* wurtzite aluminum nitride (P6_3mc, No. 186), Hf_Al-V_N complex, charge 0, spin 1, about Cs symmetry, nucleus: N with 4 Al at 1.87 to 1.91 Å, 3.57 Å from the atom with the most spin, mean of 2 alike: PBEsol on HSE06 geometries a_iso(¹⁴N) 9.47 MHz, ¹⁴N dipolar HFCC A_dip (A∥ = A_iso + 2A_dip) 1.27 MHz, ¹⁴N quadrupole coupling constant e²qQ/h -0.17 MHz, net unpaired spin inside the atomic Voronoi polyhedron 0.059 electrons